Computed values

Task: estimate the HSE06 result for Pb substituting for Ga (next to 4 As) in Ga5As4Sb in I-4 (1 in 20) (remark: doubtful).
Answer: ΔE_sub 2.03 eV